Simulation summary

a single Cu adatom on two layers of pseudomorphic Pt on Ru(0001) by transition-state theory on PBEsol with r2SCAN+rVV10's prefactor (remark: not checked against measurements; the added element's arrangement is assumed; only a scale, as the barrier is under 3 kT) -> hopping rate per path in the easiest direction at 400 °C 1.5e+11 s⁻¹
a single F adatom on Mo(110) by transition-state theory on r2SCAN+rVV10 (remark: this method missed its lab check on barriers; only a scale, as the barrier is under 3 kT) -> hopping rate per path in the easiest direction at 25 °C 3.6e+11 s⁻¹, hopping rate per path in the easiest direction at 100 °C 5.9e+11 s⁻¹, hopping rate per path in the easiest direction at 250 °C 1e+12 s⁻¹, hopping rate per path in the easiest direction at 400 °C 1.4e+12 s⁻¹
a single Ir adatom on one layer of pseudomorphic Ir on Cu(111) by transition-state theory on r2SCAN+rVV10 (remark: not checked against measurements; the adatom is partly embedded, or the surface buckles under it; the added element's arrangement is assumed; the prefactor is assumed, and may be tenfold off) -> hopping rate per path in the easiest direction at 25 °C 2.4e+08 s⁻¹, hopping rate per path in the easiest direction at 100 °C 2.3e+09 s⁻¹, hopping rate per path in the easiest direction at 250 °C 3.3e+10 s⁻¹, hopping rate per path in the easiest direction at 400 °C 1.6e+11 s⁻¹